First-principles data

GGA-PBE gives orthorhombic Cr<sub>3</sub>NiAs<sub>4</sub> (Pmma, #51) a calculated density of 6.80 g/cc, a signed distance to the hull of all other phases (positive above) of 41 meV/atom, an atomization energy per atom of 3.81 eV atom⁻¹ and a total DOS at the Fermi energy of 0.47 per eV per atom.